Computed values

Ti4CN3 [R-3m, No. 166]
functional: r2SCAN
DOS near E_F (about ±0.4 eV): 0.366 states/eV per atom